Calculated properties

Q: What does PBEsol on HSE06 geometries give for Ni replacing Ge in rutile GeO2 (charge -1, spin 1/2, about D2h symmetry, nucleus: Ni with 6 O at 1.88 to 2.00 Å, part of the defect and with the most spin) (remark: transition-metal guests' couplings missed their lab check; the orbital term is left out, and may be large)?
A: The axial ⁶¹Ni hyperfine coupling b (A∥ = a + 2b) is -69.8 MHz.

Task: estimate the HSE06 result for Ni on B's site in BN (F-43m) (charge +1, spin 1, about Cs symmetry, nucleus: Ni with 4 N at 1.77 Å, part of the defect and with the most spin) (remark: transition-metal guests' couplings missed their lab check; the orbital term is left out, and may be large).
Answer: axial ⁶¹Ni hyperfine coupling b (A∥ = a + 2b) 28.1 MHz

Q: What does r2SCAN on HSE06 geometries give for Ni replacing Zn in wurtzite ZnO (charge 0, spin 1, about Cs symmetry, nucleus: Ni with 4 O at 1.96 to 1.99 Å, part of the defect and with the most spin) (remark: transition-metal guests' couplings missed their lab check; the orbital term is left out, and may be large)?
A: The axial ⁶¹Ni hyperfine coupling b (A∥ = a + 2b) is 8.85 MHz.

Q: What does HSE06 give for Ni on Si's site in Si2N2O (Cmc21) (charge +1, spin 5/2, about C1 symmetry, nucleus: Ni with 1 O at 1.75 Å and 3 N at 1.85 to 1.89 Å, part of the defect and with the most spin) (remark: transition-metal guests' couplings missed their lab check; the orbital term is left out, and may be large)?
A: The axial ⁶¹Ni hyperfine coupling b (A∥ = a + 2b) is -4.48 MHz.